DFT results

initially bare Cu(111), then modified (added O: 9.1 per nm²), recoil ejection of CuO from the surface, kick along the outward normal to the group CuO as a whole with ligands that it shared with its neighbours, which has 6 Cu-Cu, 1 Cu-O and 2 O-Cu bonds to the surface and whose Cu lies 0.75 Å below the highest atom, 0.66 nm² cell at 0 K by r²SCAN -> mean Bader charge of the Cu bonded to it (before the kick) 0.49 e, mean Bader charge of the O bonded to it (before the kick) -0.99 e